First-principles data

Formula & Case & Functional & Remark & Result \\
\hline
ZnO (P63mc) with Ge on 2.08% of the Zn sites (8.8×10²⁰ cm⁻³) & periodic array of neutral dopants, at the undoped r2SCAN lattice, site symmetry 3m, no spin-orbit coupling & r2SCAN & the same calculation in HSE06 missed its lab check & optical effective mass along c (undoped host with as many electrons in rigid bands) 0.509 m_e; optical effective mass perpendicular to c (undoped host with as many electrons in rigid bands) 0.530 m_e \\
tantalum-doped 2H-MoTe2 (P63/mmc) at a doping level of 5.4×10²⁰ atoms/cm³ (4.17% Mo-site substitution) & bulk layered host at its undoped r2SCAN+rVV10 lattice constants, regularly spaced neutral dopants, without spin-orbit effects & LAK on r²SCAN+rVV10 geometries & the same calculation in HSE06 missed its lab check & optical effective mass along c (undoped host with as many holes in rigid bands) 1.98 m_e; optical effective mass perpendicular to c (undoped host with as many holes in rigid bands) 0.984 m_e \\
heavily S-doped InN (P6₃mc) at a doping level of 4.5×10²⁰ cm⁻³ (1.39% of N replaced) & neutral dopants arranged periodically, fixed undoped r2SCAN cell, without spin-orbit interaction & LAK on r²SCAN geometries & the same calculation in HSE06 missed its lab check & optical effective mass along c (undoped host with as many electrons in rigid bands) 0.307 m_e; optical effective mass perpendicular to c (undoped host with as many electrons in rigid bands) 0.334 m_e \\
tantalum-doped 2H-MoS2 (P63/mmc) at a doping level of 5.8×10²⁰ atoms/cm³ (3.12% Mo-site substitution) & bulk layered host at its undoped r2SCAN+rVV10 lattice constants, regularly spaced neutral dopants, without spin-orbit effects & HSE06 on r²SCAN+rVV10 geometries & this method missed its lab check & optical effective mass along c (undoped host with as many holes in rigid bands) 1.02 m_e; optical effective mass perpendicular to c (undoped host with as many holes in rigid bands) 0.711 m_e \\
InAlP2 (P-4m2) with 6.25% of the P sites occupied by C (1.4×10²¹ cm⁻³) & periodically doped ordered alloy, neutral impurities, r2SCAN cell parameters from before doping, excluding SOC & HSE06 on r²SCAN geometries & this method missed its lab check & optical effective mass along c (undoped host with as many holes in rigid bands) 0.690 m_e; optical effective mass perpendicular to c (undoped host with as many holes in rigid bands) 0.656 m_e \\
vanadium-doped 2H-WS2 (P63/mmc) at a doping level of 5.7×10²⁰ atoms/cm³ (3.12% W-site substitution) & bulk layered host at its undoped r2SCAN+rVV10 lattice constants, regularly spaced neutral dopants, without spin-orbit effects & TASK on r²SCAN+rVV10 geometries & the same calculation in HSE06 missed its lab check & optical effective mass along c (undoped host with as many holes in rigid bands) 0.914 m_e; optical effective mass perpendicular to c (undoped host with as many holes in rigid bands) 0.675 m_e \\
InGaZnO4 (R3m) with [Tl_Zn] = 7.7×10²⁰ cm⁻³ (6.25% of all Zn sites) & layered Ga/Zn ordering, periodically repeated neutral impurities, r2SCAN lattice of the pure host crystal, spin-orbit coupling not included & r2SCAN & the same calculation in HSE06 missed its lab check & optical effective mass along c (undoped host with as many electrons in rigid bands) 0.395 m_e; optical effective mass perpendicular to c (undoped host with as many electrons in rigid bands) 0.389 m_e \\